DFT results

monoclinic ZrO2 in P21/c, Ca on Zr's site next to Cl on O's site, charge -2, spin 1/2, on the O site with 3 Zr at a mean 2.09 Å, about C1 symmetry, nucleus: Zr with 7 O at 2.06 to 2.29 Å, 5.56 Å from the atom with the most spin / r²SCAN on HSE06 geometries (remark: hardly checked against measurements for such a metal; much of the isotropic part may be the PAW potential's error; the isotropic part is numerically unsure by about 3 MHz; the orbital term is left out, and may be large; the isotropic part lacks core polarization; in a test radical the isotropic part was over 25% off the all-electron value) / isotropic ⁹¹Zr HFCC: -4.66 MHz
ordered Hf0.5Zr0.5O2 in Pc, #7, N(O)-Y(Hf), polar orthorhombic phase, Hf and Zr in alternate (001) planes, charge +3, spin 1/2, on the O site with 2 Hf and 1 Zr at a mean 2.11 Å, about C1 symmetry, nucleus: Zr with 6 O at 1.99 to 2.24 Å and 1 N at 2.26 Å, 2.26 Å from the atom with the most spin / HSE06 hybrid DFT (remark: the isotropic part is numerically unsure by about 3 MHz; the isotropic part lacks core polarization) / isotropic ⁹¹Zr HFCC: 12.0 MHz
ZrSiO4 in I41/amd, P on Si's site next to a vacancy of Zr, charge 0, spin 1/2, about C1 symmetry, nucleus: Zr with 8 O at 1.97 to 2.38 Å, 2.38 Å from the atom with the most spin / PBEsol on HSE06 geometries (remark: this charge is never the stable one; the isotropic part is numerically unsure by about 3 MHz; the isotropic part lacks core polarization) / isotropic ⁹¹Zr HFCC: 7.43 MHz